Simulation summary

Ni₂Si (Pnma), Na substitutional on Ni, most favorable crystallographically distinct site; PBEsol on r2SCAN geometries (remark: not checked against measurements); defect formation energy of dissolved Na, chemical potentials fixed by bulk Na and bulk Ni: 2.89 eV